Simulation summary

O-modified Ge(100) (0.8 O atoms/nm² added to the clean p(2×2) buckled-dimer surface), recoil ejection of GeO from the surface, kick along the outward normal to the group GeO as a whole with ligands that it shared with its neighbours, which has 2 Ge-Ge and 1 O-Ge bonds to the surface and whose Ge lies 0.07 Å below the highest atom, 1.28 nm² cell at 0 K, one trajectory after a recoil of 5.461 eV; r²SCAN molecular dynamics; height gain of the GeO after 201.34 fs: 3.51 Å